Calculated properties

[DFT (PBEsol)] Pt (Fm-3m), free-standing 1.81 nm thick (111) film, number of atomic layers N = 8: DOS at EF = 2.22 states/(eV atom)
[binary-encounter-Bethe (BEB) theory on Hartree-Fock orbitals with an ωB97M-V threshold] gaseous SiMe(CF3), name: methyl(trifluoromethyl)silicon (remark: not checked against measurements): electron-impact total ionization cross section (TICS) at 10 eV = 0.125 Å², electron-impact total ionization cross section (TICS) at 12 eV = 0.535 Å², electron-impact total ionization cross section (TICS) at 15 eV = 1.20 Å², electron-impact total ionization cross section (TICS) at 20 eV = 2.74 Å², electron-impact total ionization cross section (TICS) at 30 eV = 5.81 Å², electron-impact total ionization cross section (TICS) at 50 eV = 8.79 Å²
[HSE06//r²SCAN+rVV10] initially adsorbate-free monoclinic ZrO2(-111) after uptake of 3.0 HF per nm², A = 1.33 nm² per surface cell (remark: a rebuilt layer, which a real surface needn't reach): E_HOMO of the slab (vs. vacuum level) = -7.21 eV, E_CBM − E_vac of the slab = -2.03 eV
[transition-state theory on HSE06-D3(BJ)//r²SCAN+rVV10] bare Ge(100), with buckled dimers (p(2×2)), reaction PCl3 → PCl2* + Cl*, 1.28 nm² cell, gas at 10 Pa (remark: r2SCAN+rVV10 missed its lab check on sticking probabilities; a by-product's leaving isn't counted; a lower path may exist; the product can fall back, so it assumes a further step that takes 1 s): log10 of the site-normalized net reaction rate in s⁻¹ at 150 °C, with competing channels neglected = 4.3, log10 of the site-normalized net reaction rate in s⁻¹ at 250 °C, with competing channels neglected = 4.3, log10 of the site-normalized net reaction rate in s⁻¹ at 350 °C, with competing channels neglected = 4.2, log10 of the site-normalized net reaction rate in s⁻¹ at 450 °C, with competing channels neglected = 3.7
[r²SCAN+rVV10//rev-vdW-DF2] MoO2(C2H5)F/Mo(110) adsorption system (remark: the same calculation in rev-vdW-DF2 missed its lab check; some starts fell apart, so it may be short-lived): reaction energy of formation from solid molybdenum and the gases CH4, HF, H2O and H2 = -2.73 eV
[HSE06 on r²SCAN geometries] amorphous 2:3:1 indium-gallium-zinc oxide, O atom (bonded to 1 In and 3 Ga at 2.01 to 2.18 Å), pristine, quenched model 1 (remark: such values missed their lab check; a learned potential made the glass): nuclear quadrupole coupling constant C_Q of ¹⁷O = -2.80 MHz
[scalar-relativistic LDA] an isolated pair of neutral Br and La atoms, lowest electronic state found, relative to the separate atoms (remark: not checked against measurements): interatomic potential at 0.7 Å = 935.5 eV, interatomic potential at 0.8 Å = 561.9 eV, interatomic potential at 0.9 Å = 354.5 eV, interatomic potential at 1 Å = 233.8 eV, interatomic potential at 1.1 Å = 158.1 eV, interatomic potential at 1.2 Å = 108.1 eV
[r2SCAN meta-GGA] wurtzite GaN, niobium-for-gallium substitution (Nb(Ga)), μ_tot(q = +1) = 1 μB, μ_tot(q = 0) = 2 μB (remark: one charge would lose its carrier to a band; from an extrapolated curve; such barriers missed their lab check, and real ones can be far lower): Marcus barrier height for electron trapping at the defect with charge +1 = 0.22 eV, classical hole trapping barrier from configuration-coordinate potential energy curves, defect charge 0 before capture = 1.50 eV, hole capture barrier from Marcus theory (initial charge state 0) = 1.79 eV
[HSE06-D3(BJ)//r²SCAN+rVV10] Si(100)-(2×1), with one H on each dimer atom, reaction Si-H* + RuCpEt(CO)2 → Si-RuEt(CO)2* + CpH (RuCpEt(CO)2 = dicarbonyl(cyclopentadienyl)(ethyl)ruthenium), 1.18 nm² cell (remark: not checked against measurements): ΔE, separated reactants → adsorbed products = 0.43 eV, ΔE, separated reactants → separated products = 0.96 eV, ΔE_des (gaseous product) = 0.53 eV
[r2SCAN meta-GGA] amorphous In-Ga oxide (In:Ga = 1:5), Ga atom (bonded to 4 O; 3.39 Å from the defect) at an O vacancy holding one H (charge -1; as H on metal; the missing O was bonded to 1 In and 2 Ga; nearest metals Ga at 1.9 Å, In at 2.0 Å, Ga at 2.4 Å, Ga at 3.4 Å and Ga at 3.6 Å) (remark: such values missed their lab check; a learned potential made the glass; metals trap two of the electrons, and in HSE06 such forms are almost never as stable as charge +1): ⁷¹Ga C_Q = 19.0 MHz, EFG asymmetry parameter η = 0.16
[r2SCAN meta-GGA] Pd2Al3 (P-3m1), D513 structure, in tension along [0001], other stresses relaxed: stored elastic energy at 15% elongation = 155.7 meV per atom, stored elastic energy at 17.5% elongation = 194.1 meV per atom, stored elastic energy at 20% elongation = 231.7 meV per atom, stored elastic energy at 22.5% elongation = 267.5 meV per atom
[HSE06 (relaxed in HSE06)] interstitial H in amorphous InGaZnO4 (cooled at 270 K/ps) (remark: a learned potential made the glass; not checked against measurements): standard deviation among sites of the lowest single-hop oxygen-to-oxygen proton hopping barrier, charge state +1 = 0.29 eV
[optB88-vdW//rev-vdW-DF2] reaction CH3C(O)CHC(CH2)O* + O* → CH2C(O)CHC(CH2)O* + OH* on the Co(0001) surface (remark: the same calculation in rev-vdW-DF2 missed its lab check; the barrier may be too low, as DFT didn't follow the whole path): activation barrier from reactants adsorbed at infinite separation = 0.99 eV
[r2SCAN meta-GGA] Au (Fm-3m), hydrogen interstitial (H(i)), lowest-energy site, H coordinated by 4 Au (remark: rough, from a coarse k-mesh): relaxation volume = 4.0 Å³
[PBEsol (partly with r²SCAN force constants) + T-matrix and Boltzmann transport] 3C-SiC (F-43m), Mo on Si's site, charge +2, no free-carrier scattering, 1e20 defects/cm³ (remark: the same calculation in r2SCAN missed its lab check on dopants that give free carriers; the defect's scattering is probably a little low; may not be converged in the phonon mesh; from a small supercell, whose images affect the defect strongly): lattice thermal conductivity κL at room temperature for a boundary mean free path of 20 nm = 27.7 W/(m·K), lattice thermal conductivity κL at room temperature for a boundary mean free path of 100 nm = 56.1 W/(m·K), lattice thermal conductivity κL at room temperature for a boundary mean free path of 1000 nm = 88.8 W/(m·K)
[HISS] oxygen vacancy near the a-SiO2/a-InGaZnO4 interface, a-InGaZnO4 side, 4.3 Å from interface 2, site with 4 Zn nearest neighbors (remark: one site in one model; the glass itself may hold the carrier; a nearby site is lower; a lower state of another sort isn't counted; includes a wider rearrangement of the stack; not converged with the cell's size; a lower structure may be missing; the same calculation in HSE06 missed its lab check): thermodynamic charge-state transition energy (+2/0) measured from the valence band top of amorphous InGaZnO4 = 3.35 eV